1. C1 O6 Sn2 (space group C222, no. 21): r2SCAN+D3(BJ) (remark: doubtful) harmonic mean of the directional hole effective masses 4.767 m_e
2. Pt1 Ru3 (space group Pmm2, no. 25): PBEsol DOS near EF (about ±0.2 eV) 1.045 states/eV per atom, mean magnitude of the group velocity on the Fermi surface 3.923 10⁵ m/s
3. H1 O1 Rb1 (space group P2_1/m, no. 11), +1.5% biaxial strain in the (010) plane, other dimensions held: PBEsol mean distance to the closest neighbouring atom 1.572 Å
4. alpha-MgCl2, +2% biaxial strain in the (0001) plane: HSE06@PBE computed bandgap 6.67 eV [experiment: unstrained MgCl2 (R-3m): band gap 9.2 eV]